{"formula": "otherwise H-covered Ge(001)-2×1", "case": "reaction Si2H6(g) → SiH3* + SiH3* (dissociative adsorption; SiH3 goes to the Ge atom and SiH3 to the Sn atom) at neighbouring atoms of two dimers in one row (bare Ge and bare Sn), 2.56 nm² cell", "xc": "HSE06-D3(BJ)//r²SCAN+rVV10", "remark": "not checked against measurements", "adsorption energy before reaction (negative if bound) [eV]": -0.66, "reaction energy (from the separated reactants to the product) [eV]": -2.21}
{"formula": "Hf1 O4 Si1", "sg": "I4₁/amd, tetragonal", "case": "Sn at the Hf position, -1 charge state, electron spin 1/2, approximately tetragonal (D2d) center", "xc": "PBEsol on HSE06 geometries", "remark": "this charge is never the stable one", "net spin on all the Hf atoms [electrons]": 0.02, "net spin on all the O atoms [electrons]": 0.54, "net spin on all the Si atoms [electrons]": 0.03, "net spin on all the Sn atoms [electrons]": 0.40}
{"formula": "diffusion of the pair of substitutional Cl and a vacancy on Si sites along the (112)[1-10] symmetric tilt grain boundary in C11b WSi2", "xc": "RPBE", "remark": "not checked against measurements", "segregation energy from the same defect in bulk WSi2 (negative if bound) [eV]": -2.23}
{"formula": "α-cristobalite SiO2(101) with 4.9 single silanols per nm²", "case": "band of the O-H stretch of weakly hydrogen-bonded OH bonded to Al and Si (one mode per cell) at the reacting site after the step O-SiMe3* + AlMe2(OiPr) → O-AlMe(OiPr)* + SiMe4 (earlier: SiMe3(NMe2) binds at O-H and loses NMe2 as HNMe2), 1.6 nm² cell", "xc": "GGA-PBEsol", "remark": "the product may have lower forms", "mean length of the stretching bonds [Å]": 0.989}